Simulation summary

At the transition-state theory on optB88-vdW//r2SCAN+rVV10 level, the reaction Ru(chd)(CO)3 → Ru(chd)(CO)2* + CO* (Ru(chd)(CO)3 = tricarbonyl(1,3-cyclohexadiene)ruthenium) at a full inhibitor layer of acetylacetone (enol) (bound by Hacac → C5H7O2* + ½ H2; 3.4 per nm²) on clean TiN(100) (1.78 nm² slab cell, gas phase at 10 Pa) (remark: not checked against measurements; from a constrained structure, not a true saddle; its electronic state is in doubt; with estimated vibrations) shows an Arrhenius parameter Ea for the rate constant from the adsorbed state at 250 °C of 3.28 eV and a log10 of the rate constant from the adsorbed state in s⁻¹ at 250 °C of -20.3.